First-principles data

a-Al2O3 with a surface OH coverage of 7.2 per nm², Mo(CO)6 adsorbed on a full inhibitor layer of methanesulfonic acid (bound by MeSO3H + OH* → CH3SO3* + H2O; 3.6 per nm²), 1.11 nm² supercell by HSE06-D3(BJ)//r2SCAN+rVV10 (remark: not checked against measurements; one patch of a glass that a learned potential made; the slab has a lower form) => molecular adsorption energy (negative if bound) -0.55 eV
Si0.5Ge0.5(100)-(2×1) with the dangling bond of each dimer atom saturated by one Cl, reaction Cl* + Si2H6 → H* + SiH2(SiH3)Cl, 1.22 nm² supercell, gas pressure 10 Pa by transition-state theory on rev-vdW-DF2//r2SCAN+rVV10 (remark: this method missed its lab check on sticking probabilities; a lower path may exist; a lower, reacted state exists; one random arrangement of the alloy) => log10 of the site-normalised net rate (s⁻¹) at 150 °C, parallel reactions not considered -13.3, log10 of the site-normalised net rate (s⁻¹) at 250 °C, parallel reactions not considered -10.7, log10 of the site-normalised net rate (s⁻¹) at 350 °C, parallel reactions not considered -8.8, log10 of the site-normalised net rate (s⁻¹) at 450 °C, parallel reactions not considered -7.5
amorphous CaMgSi2O6, reaction Si-O + H2O → Si-OH + H-O of one molecule with one Si-O bond, at the bond with the lowest transition state found by PBE0-D3(BJ) on r2SCAN+rVV10 geometries (remark: barely checked against measurements; a learned potential made the glass; probably about 0.2 eV too low, to judge by coupled cluster on molecules; the search is unsure in glasses with a metal; includes the molecule's move from another atom, where it may react more easily) => transition-state energy above the molecule's lowest state beside the bond 0.43 eV
ZnInGaO4 (R3m, No. 160), gallium-site phosphorus, ordered structure, +2 charge state by r2SCAN => off-centre shift of phosphorus relative to the lattice site 0.06 Å
gallium zinc oxide (amorphous, 1 Ga per 5 Zn), O atom (bonded to 1 Ga and 2 Zn; 2.72 Å from the defect) at an O vacancy holding one H (charge -1; as H on metal; the missing O was bonded to 4 Zn; nearest metals Zn at 1.7 Å, Zn at 2.1 Å, Zn at 2.2 Å, Zn at 2.7 Å and Ga at 3.1 Å) by r2SCAN (remark: not checked against measurements; a learned potential made the glass; it may ionize in a larger cell; metals trap two of the electrons, and in HSE06 such forms are almost never as stable as charge +1; without the cell's charged background, about 0.2 eV higher per unit of positive charge; with the core hole its sign may differ) => initial-state O 1s core-level shift (CLS) from the mean O binding energy in the defect-free film -0.43 eV, O 1s binding energy shift in the initial-state approximation, relative to the same atom without the defect -0.30 eV
Σ3 (110) twist grain boundary in CsCl-type IrAl by RPBE (remark: not checked against measurements) => EGB 0.592 J/m²
B2 ZrRu (Pm-3m, No. 221) by RPBE + Boltzmann transport with electron-phonon scattering (remark: the same calculation in r2SCAN missed its lab check on Hall coefficients for a constant mean free path) => ordinary Hall coefficient for ωcτ ≪ 1 at 295 K (RH < 0 for electrons) 10.6 ×10⁻¹⁰ m³/C, phonon-limited Hall mobility μH at 295 K 150 cm2/V·s
gas-phase reaction Ru(EtCp)Et(CO)2 + NH3 → RuEt(NH2)(CO)2 + EtCpH by ωB97M-V//PBE0-D3(BJ) (remark: not checked against measurements) => reaction enthalpy change, ΔH_rxn (298 K) 217.6 kJ mol⁻¹, reaction Gibbs free energy at 298 K and 1 bar 203 kJ mol⁻¹, reaction Gibbs free energy at 500 K and 1 bar 192 kJ mol⁻¹, reaction Gibbs free energy at 700 K and 1 bar 181 kJ mol⁻¹
β-Si3N4 (P6_3/m, No. 176), silicon interstitial, charge -3, spin 1/2, about C3h symmetry, nucleus: Si with 4 N at 1.81 to 1.94 Å and 1 Si at 2.34 Å, 2.34 Å from the atom with the most spin, mean of 3 alike by HSE06 (remark: the isotropic part lacks core polarization) => ²⁹Si HFC Axx (principal value of smallest magnitude) 29.3 MHz, intermediate-magnitude principal value of the ²⁹Si hyperfine tensor 29.3 MHz, largest-magnitude principal component of A(²⁹Si) 34.2 MHz
a free-standing (10-11) film of 3 cation layers cut from hexagonal (P-3m1) La2O3, indexed on a 3.9 × 3.9 × 6.1 Å cell, bare by one-shot HSE06 on r2SCAN+rVV10 orbitals and geometries (remark: not checked against measurements; the film left that phase as it relaxed, and what it became depends on the search) => surface excess energy per unit area relative to the parent crystal, averaged over both sides 1.053 J/m², energy relative to the bulk hexagonal (P-3m1) phase 599.5 meV per cation
adsorbed cyclo-CH2CH2CH2CHCH on the (111) surface of copper by detailed balance with unit sticking on r2SCAN+rVV10//rev-vdW-DF2 (remark: the same calculation in rev-vdW-DF2 missed its lab check on binding energies) => desorption rate constant at 200 °C, log10(k/s⁻¹) 8.1, desorption rate constant at 300 °C, log10(k/s⁻¹) 9.5, desorption rate constant at 400 °C, log10(k/s⁻¹) 10.5
Ta(C2H4)Cl4 adsorbed on Al-terminated Al3Ta(110) by rev-vdW-DF2 => d_max(Ta-Cl) within the adsorbate 2.70 Å
WF4Cl + Cl⁺ + 2e⁻ channel in the electron ionization of gas-phase WF4Cl2 by ωB97M-V//ωB97X-D3(BJ) (remark: not checked against measurements) => thermodynamic energy threshold E_thr at 0 K 15.74 eV
amorphous SiO2 with 4.1 OH per nm², reaction O-H* + HfCp2Cl2 → O-Hf(C5H5)2Cl* + HCl (HfCp2Cl2 = dichlorobis(cyclopentadienyl)hafnium) at a full inhibitor layer of (dimethylamino)trimethylsilane (bound by SiMe3(NMe2) + H* → SiC3H9* + C2H7N; 2.8 per nm²), less one molecule per cell,, 1.45 nm² cell, gas at 10 Pa by transition-state theory on rev-vdW-DF2//r2SCAN+rVV10 (remark: not checked against measurements; one patch of a glass that a learned potential made; the slab has a lower form; with estimated vibrations) => log10 of the site-normalised net rate (s⁻¹) at 150 °C, parallel reactions not considered -11.2, log10 of the site-normalised net rate (s⁻¹) at 250 °C, parallel reactions not considered -9.5, log10 of the site-normalised net rate (s⁻¹) at 350 °C, parallel reactions not considered -8.2
neutral Li atom interacting with a neutral Ne atom in vacuum, lowest electronic state identified by scalar-relativistic r2SCAN => highest occupied one-electron energy level at an internuclear separation of 0.05 Å -3.91 eV, highest occupied one-electron energy level at an internuclear separation of 0.07 Å -4.25 eV, highest occupied one-electron energy level at an internuclear separation of 0.1 Å -4.60 eV, highest occupied one-electron energy level at an internuclear separation of 0.125 Å -4.63 eV, highest occupied one-electron energy level at an internuclear separation of 0.15 Å -4.45 eV, highest occupied one-electron energy level at an internuclear separation of 0.2 Å -4.01 eV
the reaction CF2C(O)CC(CF3)O* → CC(CF3)O* + CF2CO* on Rh(211) by r2SCAN+rVV10//rev-vdW-DF2 (remark: the same calculation in rev-vdW-DF2 missed its lab check; the slab's lower magnetic state isn't used) => ETS − EIS, with the adsorbed reactant as initial state 0.96 eV
the third transition state in the aqueous cleavage of the Si-N bond of Si(NH2)3-NHCH3 (a cluster model of SiCN) by H3PO4, 3 further explicit waters, etchant at 1 mol/L, associative path; at this point: Si-O forms by B3LYP-D4/C-PCM => interatomic distance r(Si-N) for the bond to the departing group 1.931 Å, imaginary frequency magnitude 162 1/cm, incipient Si–O bond length 2.396 Å, angle between the forming bond and the leaving-group bond 75 degrees
dissociation of adsorbed Mo(NO) into Mo* and NO* on Mo(111) by RPBE//rev-vdW-DF2 (remark: only an estimate, as no saddle converged) => ETS − EIS, with the adsorbed reactant as initial state 0.34 eV
clean silicon (100) surface with p(2×2) dimer buckling, band of the symmetric C-H stretch of CH2 bonded to C and N (the higher in wavenumber of 2 such; one mode per cell) at the reacting site after the step Hf(NEtMe)4 → Hf(NEtMe)3* + NEtMe*, cell area 1.2 nm² by PBEsol (remark: the product may have lower forms) => band position (harmonic approximation) 2862 1/cm
gas-phase H2O⁺ formation via e⁻ + Co(CO)(NO)(OH2) → Co(CO)(NO) + H2O⁺ + 2e⁻ by ωB97M-V//ωB97X-D3(BJ) (remark: not checked against measurements; spin-contaminated) => thermodynamic energy threshold E_thr at 0 K 13.22 eV
NiAl (Pm-3m, No. 221), freestanding 0.61-nm-thick (110)-oriented thin film, 3-atomic-layer-thick film by PBEsol on rescaled r2SCAN geometries (remark: not checked against measurements) => energy per atom relative to the bulk crystal at 0 K 0.437 eV per atom, excess energy normalized by the nominal surface area at 0 K 1.81 J/m²
dissociation of cyclo[C(CH2CH3)(SiH)CHCHCHCH]* into cyclo[C(CH2CH3)(Si)CHCHCHCH]* and H* on the Si-terminated IrSi(011) surface (axes b < a < c) by harmonic transition-state theory on r2SCAN+rVV10//rev-vdW-DF2 (remark: the same calculation in rev-vdW-DF2 missed its lab check on barriers) => log₁₀ of the forward rate constant kf (s⁻¹) at 200 °C 9.6, log₁₀ of the forward rate constant kf (s⁻¹) at 300 °C 10.3, log₁₀ of the forward rate constant kf (s⁻¹) at 400 °C 10.7, log10 of the reverse rate coefficient in s⁻¹ per surface site at 300 °C, for unit coverages of the reacting species 11.8
Rh(PF3)3 adsorbed on Si-terminated MnP-type RhSi(011) (axes b < a < c) by r2SCAN+rVV10//rev-vdW-DF2 (remark: the same calculation in rev-vdW-DF2 missed its lab check) => E_form using solid Rh and HF, PH3 and H2 gases as references -8.91 eV
α-AlF3 (R-3c), interstitial Mg by HSE06 (remark: a further charge may be stable; a lower state may be missing; the guest may have taken a host atom's site; this method missed its lab check) => lowest stable charge state 0.00 e
3-layer stack of MoSi2N4 in AbBcBbA BcCaCcB AbBcBbA stacking, stacking order: bottom → top, anions: uppercase by r2SCAN+rVV10 => in-plane lattice parameter a constrained to the monolayer value 2.891 Å
2H-WS2, tungsten-site lithium by r2SCAN+rVV10 with HSE06 band edges (remark: such peaks were too low in GaN) => emission maximum assuming radiative hole capture by a center of charge -2 0.97 eV
Ta (Im-3m, No. 229), (3 2 -1) face, stepped surface with (110) terraces, unreconstructed by r2SCAN+rVV10 on rescaled PBEsol geometries (remark: not checked against measurements; run without spin, though a magnetic state lies lower) => work function φ 4.25 eV
amorphous indium gallium zinc oxide with an atomic ratio of In:Ga:Zn = 1:3:6, O atom (neighbours Ga at 1.82 Å (which has 4 O), Zn at 1.95 Å (4 O), Zn at 1.99 Å (4 O); 2.77 Å from the defect) at an O vacancy (charge +2; the missing O was bonded to 1 In, 2 Ga and 1 Zn; nearest metals Zn at 2.3 Å, In at 2.6 Å, Ga at 2.8 Å, Ga at 2.9 Å and Ga at 3.1 Å), 1 eV broadening applied, energy calibrant: measured ZnO peak by LAK with a full core hole on r2SCAN geometries (remark: such values missed their lab check; a learned potential made the glass) => O K-edge absorption threshold (taken at a cross-section of 0.25 Mb) 531.79 eV, O K-edge XAS centroid (528–548 eV) 538.28 eV, location of the 1st of 2 maxima in the O K-edge absorption cross-section 534.4 eV, O K-edge absorption peak energy (2nd of 2 peaks) 543.3 eV
gaseous Ru(O2CH)2, name: bis(formato)ruthenium by CCSD(T)//ωB97X-D3(BJ) (remark: not checked against measurements) => vertical ionization potential 8.76 eV, IE_ad 8.57 eV, EA (vertical) 1.39 eV
zinc-blende InAs, indium-site hafnium by HSE06 => nearest-neighbour Hf–As distance, charge state +1 2.61 Å, displacement of Hf from the lattice site in charge state +1 0.08 Å
clean W(110), reaction [C2H5S]* + HfCl4 → Cl* + [C2H5S]HfCl3* at a full inhibitor layer of ethanethiol (bound by EtSH → C2H5S* + ½ H2; 6.1 per nm²), less one molecule per cell,, 1.48 nm² supercell by r2SCAN+rVV10 => Bader charge on the reacting W atom in the transition state 0.17 e, Bader charge on the reacting S atom in the transition state -0.67 e, Bader charge on the reacting Hf atom in the transition state 2.09 e, Bader charge on the reacting Cl atom in the transition state -0.67 e
bare 4H-SiC(11-20), surface Si atom (bonded to 4 C; 1.5 Å below the surface's top heavy atom; one of 8 alike) by r2SCAN ΔSCF on r2SCAN+rVV10 geometries => Si 2p3/2 binding energy (referenced to the vacuum level, calibrated to one measured line) 105.42 eV, ΔBE(Si 2p3/2) vs. the substrate peak -0.12 eV, Si 2p3/2 initial-state shift vs. the substrate line -0.19 eV, final-state (screening) contribution to the Si 2p3/2 binding energy shift from the substrate line 0.07 eV